First-principles data

SiClF₃(ads) on Mo₃Si(110) with Si termination by rev-vdW-DF2 → change in zero-point vibrational energy (ZPVE) upon adsorption 0.02 eV, net atoms-in-molecules (AIM) charge of the adsorbate -0.06 e, ΔΦ_ads at an area of 1.35 nm² per adsorbate -0.03 eV, highest-frequency harmonic mode of the adsorbate 963 cm-1
α-quartz silicon(IV) oxide, Siᵢ center, charge +3, spin 1/2, about C1 symmetry, nucleus: O with 3 Si at 1.71 to 1.77 Å, 1.77 Å from the atom with the most spin by HSE06 (remark: this charge is never the stable one) → isotropic hyperfine interaction with the oxygen-17 nucleus -77.0 MHz, ¹⁷O dipolar hyperfine coupling T (A∥ = a_iso + 2T) -10.3 MHz, e²qQ/h for ¹⁷O 5.91 MHz, quadrupolar asymmetry parameter η_Q 0.08, integrated spin magnetization in the atom's Voronoi volume 0.067 electrons, PAW-sphere s spin population of the atom 0.008 electrons
Ga-Zn-O in the amorphous phase (Ga:Zn at. ratio 1:5), O atom (bonded to 2 Ga and 1 Zn; 3.75 Å from the defect) at interstitial H (charge -1; as a hydroxyl; nearest metals Ga at 2.4 Å, Zn at 2.5 Å, Zn at 2.5 Å, Zn at 2.6 Å and Zn at 3.0 Å) by HSE06 on r²SCAN geometries (remark: such values missed their lab check; a learned potential made the glass; it may ionize in a larger cell; metals trap two of the electrons, and in HSE06 such forms are almost never as stable as charge +1; includes a lasting rearrangement of the glass) → ¹⁷O quadrupole coupling constant (C_Q) 5.11 MHz
the reaction HF* → F* + H* on Rh(111) precovered with 13.9 F per nm², 1.01 nm² cell by optB88-vdW//rev-vdW-DF2 (remark: not checked against measurements; an adsorbed state may be short-lived; an adsorbed atom has sunk below the surface; the products may have a lower form, or attract) → reaction energy at infinite separation of the adsorbed species 2.26 eV
diamond cubic elemental silicon [Fd3̄m], Cl_Si center, charge-state-specific ground-state geometry by HSE06 (remark: the spin is unsure) → (+1/0) level relative to the valence band maximum 0.76 eV, pressure derivative of the (+1/0) level position above the valence-band maximum 9 meV/GPa, pressure dependence of the (+1/0) level depth below E_C, d(E_C − E_T)/dP -26 meV/GPa
interstitial H in amorphous In-Ga oxide (In:Ga = 1:5), 180-atom sample no. 6 by DD-PBE0 + transition-state theory with r²SCAN prefactors (remark: a learned potential made the glass; the activation energy is too high, to judge by measurements) → E_a of defect diffusion in charge state +1, 100–400 °C 1.54 eV, log D_0 (base 10, D_0 in cm²/s) from the Arrhenius relation D = D_0 exp(-E_a/kT), q = +1, 100 to 400 °C -1.3
asymmetric Σ75 boundary between bcc Mo grains with (3 4̄ 0) and (2 1̄1 10) boundary planes, misorientation 52.2°, with an interstitial S atom, site at rank 13 of 93 in descending stability according to a machine-learned interatomic potential, solute atoms per area 0.67 nm⁻² by r2SCAN (remark: not checked against measurements) → solute energy relative to that at its most favourable site in bulk Mo (negative values indicate a segregation tendency) -2.04 eV
β-Si3N4 [P63/m], interstitial Ag, in its lowest form at each charge by HSE06 (remark: not checked against measurements) → relaxation volume of the defect with charge 0 4.9 Å3
OH-terminated amorphous InGaZnO₄ (6.9 OH nm⁻²), C atom (bonded to 2 O and C) of intact adsorbed acetic acid, surface concentration Γ = 0.86 nm⁻² by r²SCAN ΔSCF on r²SCAN+rVV10 geometries (remark: not checked against measurements; one small patch, and a learned potential made the glass; the surface is metastable, as it has a lower form) → initial-state C 1s binding energy shift with respect to C bound to 2 O and another C in gaseous AcOH 0.78 eV
a-HfO₂ on a-Al₂O₃, O atom (bonded to 3 Al at 1.75 to 1.99 Å; 1.8 Å into the amorphous Al2O3 from the interface) in a stack by PBEsol ΔSCF on HSE06 geometries (remark: atoms' shifts narrowly missed their lab check; one small model of the interface; the band offset between the layers probably has the wrong sign) → O 1s binding energy shift relative to the average inside the amorphous HfO₂ 0.89 eV, O 1s binding-energy shift in the initial-state approximation, referenced to the mean line inside the amorphous HfO₂ layer 0.00 eV, final-state term of ΔE_B(O 1s) relative to the mean line inside the a-HfO₂ 0.89 eV
NH₂⁻ formation from SnCl₂(NH₂) by gas-phase DEA with loss of neutral SnCl₂ by ωB97M-V//ωB97X-D3(BJ) (remark: not checked against measurements) → minimum energy thermochemically required for the reaction at 0 K 0.59 eV
gaseous RhOI2, name: diiodooxorhodium by PBE0-D3(BJ)//ωB97X-D3(BJ) (remark: not checked against measurements; probably a little low, as the bonds to iodine come out too short) → electron affinity at the fixed neutral geometry 2.87 eV, VDE (anion) 3.87 eV
hydroxylated m-HfO₂(1̄11) with terminal and bridging OH coverages of 2.3 and 2.3 nm⁻², N atom (in C8H21HfN2O; bonded to 2 C and Hf, and to Hf of the surface) of the adsorbed product of the step O-Hf(NEt2)3* + H2O → O-Hf(NEt2)2(OH)* + HNEt2 (earlier: Hf(NEt2)4 binds at O-H and loses NEt2 as HNEt2), surface concentration Γ = 0.76 nm⁻² by HSE06 ΔSCF on r²SCAN+rVV10 geometries (remark: not checked against measurements; the product may have lower forms) → core-level N 1s binding-energy shift (relative to N bonded to 2 C and Hf in gaseous Hf(NEt2)4) 0.60 eV
Ga on In's site with added H near the interface of amorphous Al2O3 on bixbyite In2O3(001), 3.7 Å into the bixbyite In2O3 from interface 1 by HISS (remark: one site in one model; not checked against measurements) → energy needed to detach the bound H as a free atom when E_F lies at the bixbyite In₂O₃ valence band maximum (VBM) 5.72 eV, H binding energy relative to the gas-phase atom (positive when bound, E_F midway between the VBM and CBM of bixbyite In₂O₃) 3.95 eV, hydrogen binding energy referenced to the isolated atom in the n-type limit (Fermi energy at the CBM of bixbyite In₂O₃, positive if favorable) 2.18 eV
appearance of Cl⁺ from gaseous RuOCl₃ under electron impact (co-products: RuOCl₂ + 2 e⁻) by B2GP-PLYP-D3(BJ)//ωB97X-D3(BJ) (remark: not checked against measurements; a ground state's spin is unsure) → minimum energy thermochemically required for the reaction at 0 K 15.19 eV
In-Zn-O in the amorphous phase (In:Zn at. ratio 1:2), O atom (neighbours Zn at 1.90 Å (which has 4 O), Zn at 1.91 Å (4 O), Zn at 1.93 Å (3 O); 3.62 Å from the defect) at an O vacancy holding one H (charge -1; as H on metal; the missing O was bonded to 1 In and 3 Zn; nearest metals In at 1.9 Å, Zn at 1.9 Å, Zn at 2.3 Å, Zn at 2.4 Å and Zn at 3.6 Å) by HSE06 on r²SCAN geometries (remark: such values missed their lab check; a learned potential made the glass; it may ionize in a larger cell; metals trap two of the electrons, and in HSE06 such forms are almost never as stable as charge +1) → ¹⁷O quadrupole coupling constant (C_Q) 5.10 MHz, η_Q 0.46
CH₂CC(C)CHCHC(ads) → CH₂CCCHCHC(ads) + C(ads) on mixed-terminated (Ni/Si) NiSi(111) by r²SCAN+rVV10//rev-vdW-DF2 (remark: not checked against measurements; the surface itself rearranges) → reaction energy at infinite separation of the adsorbed species -0.09 eV
amorphous In-Ga-Zn oxide (In:Ga:Zn = 3:1:1), Ga atom (with a share of the trapped electrons; neighbours O at 1.87, 1.90 and 1.91 Å; nearest metal In at 2.73 Å; 1.7 Å from the defect) at an O vacancy (charge 0; the missing O was bonded to 2 In, 1 Ga and 1 Zn; nearest metals In at 1.4 Å, Ga at 1.7 Å, Zn at 2.5 Å, In at 2.5 Å and In at 3.7 Å) by HSE06 ΔSCF on r²SCAN geometries (remark: not checked against measurements; a learned potential made the glass) → Ga 2p BE shift vs. mean Ga BE of the defect-free film -0.51 eV
NH₂⁻ formation from Ge(NH₂)₂ by gas-phase DEA with loss of neutral Ge(NH₂) by PBE0-D3(BJ)//ωB97X-D3(BJ) (remark: not checked against measurements) → minimum energy thermochemically required for the reaction at 0 K 2.96 eV
O vacancy near the amorphous SiO₂/amorphous InGaZnO₄ interface (model 2), mixed In/Si coordination (2 In, 1 Si), 0.5 Å inside a-InGaZnO₄ from interface 2 by TASK (remark: one site in one model; shallow levels aren't counted; the defect moves or rebonds away from this site; a lower structure may be missing) → thermodynamically stable charge state with E_F at the valence band maximum of amorphous InGaZnO₄ 2 e, stable charge state with the Fermi level at the conduction band minimum of a-InGaZnO₄ 0.00 e
N dangling bond with three Ga back bonds close to the interface of HfO₂ on (0001) GaN, N-face GaN(0001̄)/HfO₂, interface no. 2, 1.3 Å on the GaN side by TASK (remark: one site in one model; a metastable level in HSE06; the same calculation in HSE06 failed its lab check on Si and SiC) → 0/-1 CTL relative to the GaN VBM 0.97 eV
gaseous MoH2F2⁺, doublet, rearranged, cation of: difluorodihydridomolybdenum by ωB97M-V//ωB97X-D3(BJ) → electronic energy of the quartet relative to the doublet 0.19 eV
Al substituting for Cu at the asymmetric 37° grain boundary (-4 -3 5)/(-1 0 1) in θ-CuAl2, lowest-energy configuration found, 3.47 antisites/nm² by PBEsol + Landauer transport (remark: the same calculation in r2SCAN missed its lab check on pure metals' clean boundaries; includes any change in the boundary's own structure) → solute-induced increase in specific grain boundary resistance -0.056 fΩ m²
gas-phase ligand-exchange reaction Ti(CH₃)Cl₃ + SiH₂Cl₂ → TiCl₄ + SiH₂ClCH₃ by CCSD(T)//ωB97X-D3(BJ) (remark: not checked against measurements; its basis overbinds saddles with such heavy atoms, so the barrier is probably too low) → activation enthalpy ΔH‡ at 298 K for the singlet pathway from isolated reactants 110.9 kJ mol⁻¹
gas-phase dissociative electron attachment e⁻ + TaCpCl4 → TaCpCl3⁻ + Cl by B2GP-PLYP-D3(BJ)//ωB97X-D3(BJ) (remark: not checked against measurements; a ground state's spin is unsure) → minimum energy thermochemically required for the reaction at 0 K 2.11 eV
B at the Σ5 (210)[001] symmetric tilt grain boundary of Cu (fcc), interstitial solute, 7.0×10¹⁴ atoms/cm² by LAK + Landauer transport (remark: the same calculation in r2SCAN missed its lab check on pure metals' clean boundaries; may not be converged) → solute-induced increase in specific grain boundary resistance 0.292 fΩ m², RA product 0.437 fΩ m², average reflection probability R 33.5 %, Landauer–Büttiker conductance per unit area 0.7668 ×10¹⁵ S/m²
C₂H₂* on Co(0001) by detailed balance with unit sticking on rev-vdW-DF2 (remark: this method missed its lab check on binding energies) → desorption rate constant at 200 °C, log10(k/s⁻¹) -14.0, desorption rate constant at 300 °C, log10(k/s⁻¹) -8.7, desorption rate constant at 400 °C, log10(k/s⁻¹) -4.9
dimerized Ge(100)-(2×1) slab with one Ge–OH and one Ge–H bond per dimer (all Ge–OH on the same side of the row), band of the O-H stretch of OH bonded to Ge (3 modes per cell) at the reacting site before the step O-H* + Hf(NEtMe)4 → O-Hf(NEtMe)3* + HNEtMe, lateral cell size 1.3 nm² by rev-vdW-DF2 → ω_harm (intensity-weighted mean) 3622 cm-1
cyclo[CCHCH(O)CHCHCH] adsorbed on Ir(111) by rev-vdW-DF2 → shortest O–Ir bond length between adsorbate and surface 2.02 Å, shortest C–Ir bond length between adsorbate and surface 2.08 Å, d_O–C of the adsorbed species 1.42 Å, longest intra-adsorbate C-C bond length 1.55 Å
indium incorporated at one Al lattice site 5.4 Å beneath the Al₃Ti(110) surface (Al-terminated) by r²SCAN+rVV10 on rescaled rev-vdW-DF2 geometries (remark: the same calculation in rev-vdW-DF2 missed its lab check on pure metals) → In-on-Al defect formation energy E_f (chemical potentials: gas-phase InH₃ − 3/2 H₂ for In, elemental solid for Al) -1.33 eV
O-deficient, Ca-doped monoclinic ZrO₂ (P21/c), 3.12% of cation sites holding Ca and 1.56% of O sites empty for charge neutrality, on a (001) polar-phase template at +2% epitaxial strain, in its own energetically favored orientation, one Zr₃₁CaO₆₃ quasirandom configuration by PBEsol (remark: not checked against measurements) → shortest edge length of the pseudo-cubic unit cell 5.156 Å, median of the three pseudocubic lattice parameters 5.158 Å, max(a_pc, b_pc, c_pc) 5.364 Å
H/Si(001)-(2×1), H-covered everywhere but the reaction site, reaction Cl* + H* → HCl(g) (recombinative desorption) at neighbouring atoms of two dimers in one row (Si-Cl and C-H), 2.36 nm² slab cell by r²SCAN+rVV10 (remark: other bonds change too; the surface rearranged as it relaxed) → ZPE correction to the reaction energy, with separated products as the final state -0.17 eV